{"compound": "monoclinic ordered CuBr1.5Cl0.5", "space_group": "Pm, monoclinic", "system": "on the lattice of Ag2Br3Cl", "method": "BEEF-vdW", "remark": "doubtful: it relaxed to a cell whose proportions differ from the given one's by over 8%", "magnetic moment [μB per atom]": 0.29}
{"compound": "TiNbP2", "space_group": "P-3m1", "method": "optB88-vdW", "remark": "without LO-TO splitting", "highest zone-center phonon [cm⁻¹]": 379}